DFT results

## alpha-As₂Se₃, arsenic-site gold, site 4e (3 × Se, mean bond length 2.43 Å)
HSE06 results
nearest-neighbour distance dNN of Au (neighbour: Se), charge -2: 2.43 Å
distance of the Au atom from the lattice site, charge -2: 1.32 Å